DFT results

r2SCAN on r2SCAN+rVV10 geometries predicts that a C atom (bonded to 3 H and N) of gaseous methylamine (MeNH2) (isolated molecule) has a C Bader charge (ground state) of 0.38 e and an atoms-in-molecules (AIM) charge on C with the core vacancy present and its charge counted of -0.76 e.